1. BaYAuSe3 (Cmcm): r2SCAN+rVV10 K_0 54 GPa
2. FrLuO2 (P63/mmc): DFT (r2SCAN) energy above the ground-state hull 63 meV atom⁻¹, ρ_calc 9.67 g/cc, formation enthalpy with spin-orbit coupling -2.749 eV/atom
3. Hf2TiAgC (P4/mmm): DFT (r2SCAN) real part of the dielectric function at 633 nm 8.3, ε_2 at 633 nm 17
4. Ba4B11O20F (Cmc21): r2SCAN shifted to the HSE06 gap refractive index for 589 nm light polarised parallel to the a-axis 1.63, n_b(589 nm) 1.65, c-axis refractive index at 589 nm 1.63
5. SrIn2S4 (strontium indium sulfide) (Cccm): r2SCAN with spin–orbit coupling valence-band spin splitting Δ_v 0.00 meV, valence-band spin-splitting coefficient α 0.00 eV Å, conduction band spin-splitting energy 0.00 meV, coefficient α of the linear-in-k spin splitting in the conduction band 0.00 eV Å
6. Pd2CuSn (P4/mmm): DFT (r2SCAN) Cu quadrupolar coupling constant C_Q (absolute value) 26.0 MHz, highest-frequency Cu NQR line 13.0 MHz, principal component of the electric field gradient at the tin site -4.17 ×10²¹ V/m², EFG asymmetry (Sn) 0.00
7. Ag2Au2Ge (C2/m): DFT (r2SCAN) number of electrons in occupied 4d states per Ag atom 9.8, band center ε_4d − E_F of occupied Ag states -4.82 eV, number of electrons in occupied 5d states per Au atom 9.7, band center ε_5d − E_F of occupied Au states -4.76 eV, number of electrons in occupied 4s states per Ge atom 1.8, band center ε_4s − E_F of occupied Ge states -8.30 eV
8. RbBiCuCl6 (C2): r2SCAN with spin–orbit coupling Cu orbital moment for magnetization along the b axis 0.026 μB, μ_orb of Cu (spins ∥ [304]) 0.027 μB
9. Rb3TlBr4 (I4/mmm): r2SCAN+rVV10 calculated band-gap energy 3.77 eV
10. Al2TeS4 (I4/m): DFT (r2SCAN) electron effective mass in the ab plane 0.80 m₀, electron effective mass along c 1.9 m₀
11. Zr5FeSb2 (I4/mcm): DFT (r2SCAN) site-projected magnetic moment of Fe 2.77 μB
12. YPd4Al (Cmmm): DFT (r2SCAN) elastic modulus c11 212 GPa, elastic modulus c12 102 GPa, elastic modulus c13 101 GPa, elastic modulus c22 223 GPa, elastic modulus c23 99.5 GPa, elastic modulus c33 252 GPa
13. Ba2ZnGa3Sn4 (P-4m2): DFT (r2SCAN) worst-axis resistivity scaling figure of merit ρ_0 × λ 142 ×10⁻¹⁶ Ω m²
14. La2PtAu3 (Pmm2): DFT (r2SCAN) density of states at the Fermi level with spin-orbit coupling 0.60 per eV per atom
15. Cu2HfS3 (P21/m): hybrid DFT (HSE06) calculated min. direct gap 1.50 eV, calculated E_gap with SO coupling 1.40 eV, calculated E_g^dir (with SOC) 1.50 eV
16. Hf3ZrSn2C2 (P3m1): DFT (r2SCAN) principal component of the electric field gradient at the zirconium site 3.45 ×10²¹ V/m², EFG asymmetry (Zr) 0.00, Zr quadrupolar coupling constant C_Q (absolute value) 14.7 MHz, highest-frequency Zr NQR line 4.40 MHz
17. Ca4MgRh (C2/c): DFT (r2SCAN) (remark: elastically unstable) elastic modulus c44 7.6 GPa, elastic modulus c55 12.8 GPa, elastic modulus c66 -2.5 GPa, elastic modulus c15 3.6 GPa, elastic modulus c25 4.9 GPa, elastic modulus c35 -6.9 GPa
18. Zn2FeIrO6 (P21/c): r2SCAN+U net magnetization 0.35 T, spin polarization at E_F 100 %
19. orthorhombic lithium copper vanadate: DFT (r2SCAN) hole mass parallel to the c-axis 2.3 m₀, effective mass of holes in the a direction 3.2 m₀, b-axis hole mass m_h,b 5.3 m₀
20. V6WMo2 (Fmmm): DFT (r2SCAN) intensity reflection coefficient at 450 nm 54 %, intensity reflection coefficient at 550 nm 57 %, intensity reflection coefficient at 633 nm 59 %, intensity reflection coefficient at 650 nm 59 %
21. SrLaSn6 (R-3m): DFT (r2SCAN) spectral width of the hyperbolic regime 0.00 eV, average interband ε₂ between 800 and 2500 nm 62
22. Fe2GaAl (P4/mmm): DFT (r2SCAN) (remark: metallic, and in good metals electrons carry most of the heat) K/μ 1.74, compressional wave velocity 6.09 km s⁻¹, transverse sound velocity 3.47 km s⁻¹, Debye-averaged speed of sound 3.86 km s⁻¹, Debye temperature θ_D 491 K, minimum lattice thermal conductivity 1.3 W/m·K
23. C14H15NOS (Pc): r2SCAN+rVV10 shifted to the HSE06 gap long-wavelength refractive index 1.79, electronic part of the relative permittivity (ε_el) 3.21, real refractive index (589 nm) 1.84, optical anisotropy Δn in the long-wavelength limit 0.222, birefringence at a wavelength of 589 nm 0.254, Abbe number V_d 22
24. BaLa2O4 (Fd-3m): DFT (r2SCAN) K_0 93 GPa